With r²SCAN, we obtain for WMnCo2 (P4/mmm) a real relative permittivity (n² − k²) at 633 nm of 15 and an imaginary part of the dielectric constant at a wavelength of 633 nm of 22.
With r²SCAN, we obtain for cubic HfNiRhZn (F-43m) a real relative permittivity (n² − k²) at 633 nm of 2.0 and an imaginary part of the dielectric constant at a wavelength of 633 nm of 9.1.
With r²SCAN, we obtain for tetragonal W2Ir9Pd (P4/mmm) a real relative permittivity (n² − k²) at 633 nm of -0.44 and an imaginary part of the dielectric constant at a wavelength of 633 nm of 49.
With r²SCAN, we obtain for orthorhombic ZrPtGa2 (Cmcm) a real relative permittivity (n² − k²) at 633 nm of 3.1 and an imaginary part of the dielectric constant at a wavelength of 633 nm of 21.
With r²SCAN, we obtain for monoclinic Mg2Cu2Si (C2/c) a real relative permittivity (n² − k²) at 633 nm of -4.8 and an imaginary part of the dielectric constant at a wavelength of 633 nm of 24.
Calculations on tetragonal AuGaAl (P42/mmc) with r²SCAN yield a real relative permittivity (n² − k²) at 633 nm of -2.4 and an imaginary part of the dielectric constant at a wavelength of 633 nm of 7.6.
With r²SCAN, we obtain for tetragonal Y2TaNbGe2 (P-4m2) a real relative permittivity (n² − k²) at 633 nm of 6.8 and an imaginary part of the dielectric constant at a wavelength of 633 nm of 19.
Calculations on trigonal WMoBe4 (P-3m1) with r²SCAN yield a real relative permittivity (n² − k²) at 633 nm of 0.67 and an imaginary part of the dielectric constant at a wavelength of 633 nm of 30.
Calculations on CaAgSn2 (P4/mmm) with r²SCAN yield a real relative permittivity (n² − k²) at 633 nm of -15 and an imaginary part of the dielectric constant at a wavelength of 633 nm of 16.
Calculations on monoclinic Sr3Cu2Ag4 (C2/m) with r²SCAN yield a real relative permittivity (n² − k²) at 633 nm of -6.8 and an imaginary part of the dielectric constant at a wavelength of 633 nm of 13.
Calculations on Sr2Co4GaSi3 (P4mm) with r²SCAN yield a real relative permittivity (n² − k²) at 633 nm of 1.4 and an imaginary part of the dielectric constant at a wavelength of 633 nm of 11.
With r²SCAN, we obtain for UFe4Al8 (I4/mmm) a real relative permittivity (n² − k²) at 633 nm of -0.23 and an imaginary part of the dielectric constant at a wavelength of 633 nm of 24.
Calculations on monoclinic PtBi3 (P21/m) with r2SCAN+rVV10 yield a real relative permittivity (n² − k²) at 633 nm of -9.6 and an imaginary part of the dielectric constant at a wavelength of 633 nm of 24.
With r²SCAN, we obtain for hexagonal LaCo3Si2 (P6/mmm) a real relative permittivity (n² − k²) at 633 nm of -2.5 and an imaginary part of the dielectric constant at a wavelength of 633 nm of 14.
Calculations on Ti2RhPt6 (C2/m) with r²SCAN yield a real relative permittivity (n² − k²) at 633 nm of 1.4 and an imaginary part of the dielectric constant at a wavelength of 633 nm of 34.
With r²SCAN, we obtain for orthorhombic La2Mg4RhAg (Amm2) a real relative permittivity (n² − k²) at 633 nm of -6.0 and an imaginary part of the dielectric constant at a wavelength of 633 nm of 20.
Calculations on tetragonal Hf4RhAl (I422) with r²SCAN yield a real relative permittivity (n² − k²) at 633 nm of -7.8 and an imaginary part of the dielectric constant at a wavelength of 633 nm of 17.
With r²SCAN, we obtain for La3Pt4In2Ge2 (P-3m1) a real relative permittivity (n² − k²) at 633 nm of -4.2 and an imaginary part of the dielectric constant at a wavelength of 633 nm of 14.
Calculations on monoclinic BiSb2 (Cm) with r2SCAN+rVV10 yield a real relative permittivity (n² − k²) at 633 nm of -8.9 and an imaginary part of the dielectric constant at a wavelength of 633 nm of 50.
Calculations on orthorhombic Au2Zn2Al (Cmc21) with r²SCAN yield a real relative permittivity (n² − k²) at 633 nm of -11 and an imaginary part of the dielectric constant at a wavelength of 633 nm of 19.
Calculations on monoclinic AgAsSe (P21) with r²SCAN yield a real relative permittivity (n² − k²) at 633 nm of 15 and an imaginary part of the dielectric constant at a wavelength of 633 nm of 6.7.
Calculations on Au2TiIn (Fm-3m) with r²SCAN yield a real relative permittivity (n² − k²) at 633 nm of 9.8 and an imaginary part of the dielectric constant at a wavelength of 633 nm of 21.
Calculations on tetragonal ZrRh5In4 (P4/mmm) with r²SCAN yield a real relative permittivity (n² − k²) at 633 nm of 2.0 and an imaginary part of the dielectric constant at a wavelength of 633 nm of 16.
Calculations on hexagonal PtAg (P-6m2) with r²SCAN yield a real relative permittivity (n² − k²) at 633 nm of -6.9 and an imaginary part of the dielectric constant at a wavelength of 633 nm of 14.